Task: estimate the GW (G0W0@PBE) result for rock-salt NaCl (Fm3̄m, cubic).
Answer: calculated bandgap 8.16 eV
In experiments on NaCl (Fm-3m), the band gap is 8.6 eV (298 K).

Task: estimate the TPSS result for γ-TiAl (+1% uniaxial strain along [001]).
Answer: calculated bandgap 0.00 eV
In the lab, unstrained TiAl (phase not stated) shows a band gap of 0 eV (metallic, no gap).

Q: What does HSE06 give for Na2AgTlF6 (R3) (at 2.5 GPa)?
A: The calculated bandgap is 2.87 eV.

Task: estimate the OFR2 result for Ge4Si5C3 (Cm).
Answer: calculated bandgap 0.00 eV

Task: estimate the HSE06 result for GeSe (Pmma).
Answer: calculated bandgap 0.00 eV
In experiments on GeSe (orthorhombic, Pnma), the band gap is 1.16 eV.

Q: What does HSE06 give for Sr₂Zn₃Al₅ (P4̄m2, tetragonal) (-3% biaxial strain in the (110) plane)?
A: The calculated bandgap is 0.00 eV.

Task: estimate the HSE06+D3(BJ) result for Lu₂CCl₂ (P3̄m1, trigonal) (on the lattice of Sc2CCl2).
Answer: calculated bandgap 1.13 eV

Task: estimate the B3LYP result for YbOCl (R3̄m, rhombohedral) (remark: 4f levels left out).
Answer: calculated bandgap 6.44 eV

Task: estimate the r²SCAN-L result for AgCuAuI₂Br₂ (C2, monoclinic).
Answer: calculated bandgap 0.00 eV

Task: estimate the HSE06 result for SnSi₂ (Pmna, orthorhombic).
Answer: calculated bandgap 0.00 eV

Q: What does B3LYP give for Cs₄RbCuSb₂ (R3̄m, rhombohedral) (-1% uniaxial strain along [1-100])?
A: The calculated bandgap is 1.57 eV.

Q: What does HSE06 give for NaBe₄As₃ (P4/mmm, tetragonal)?
A: The calculated bandgap is 0.78 eV.

Q: What does SCAN0 give for Cd₄ZnSe₅ (I4̄, tetragonal) (-3.6% biaxial strain in the (001) plane)?
A: The calculated bandgap is 2.37 eV.

Q: What does r²SCAN+D3(BJ) give for AgCdPS₄ (I4̄, tetragonal)?
A: The calculated bandgap is 2.35 eV.

Task: estimate the PBEsol result for Ag₃Ni₄Si (P4/mmm, tetragonal) (at 9 GPa).
Answer: calculated bandgap 0.00 eV

Q: What does PBEsol+D3(BJ) give for C₆H₅N₃OS (P2₁, monoclinic) (at 2 GPa)?
A: The calculated bandgap is 2.26 eV.

Task: estimate the HISS result for CoCu₃ (Cmcm, orthorhombic) (spins up-down-up-down).
Answer: calculated bandgap 0.00 eV

Q: What does vdW-DF3-opt1 give for HfNb₃C₂P₂ (P3m1, trigonal)?
A: The calculated bandgap is 0.00 eV.

Task: estimate the HSE06 result for Ruddlesden–Popper Sr₃Ti₂O₇ (I4/mmm, tetragonal).
Answer: calculated bandgap 3.41 eV
When it is measured, the band gap is 3.2 eV (layered perovskite).

Q: What does HSE06 give for ZrTaMo2S8 (Pmm2) (+2% biaxial strain in the (010) plane, other dimensions held)?
A: The calculated bandgap is 0.00 eV.

Task: estimate the PBEsol+D3 result for AgInTe2 (I-42d).
Answer: calculated bandgap 0.18 eV
As measured, it has a band gap of 0.96 eV (chalcopyrite).

Task: estimate the HSEsol result for SiCl₃ (R3̄, rhombohedral) (at 1.5 GPa).
Answer: calculated bandgap 6.11 eV

Q: What does HSE06+D3 give for Al2GaS3 (C2/m)?
A: The calculated bandgap is 2.59 eV.

Q: What does HISS give for Co₄Au (I4/m, tetragonal) (spins ferromagnetic)?
A: The calculated bandgap is 0.00 eV.